Calculated properties

TiN (100)/VN (100) interface, lattice match 2 | r²SCAN+rVV10 | work of separation 1.27 J/m^2 | shortest film–substrate distance 1.97 angstrom | V_CPD -0.881 eV
AlAs0.75Sb0.25/AlAs, pseudomorphic on GaAs(001) | HSE06 + SOC | conduction band offset E_c(AlAs) − E_c(AlAs0.75Sb0.25) 0.0534 eV | valence band offset E_v(AlAs0.75Sb0.25) − E_v(AlAs) 0.512 eV | calculated bandgap of AlAs0.75Sb0.25 1.41 eV | calculated bandgap of AlAs 1.97 eV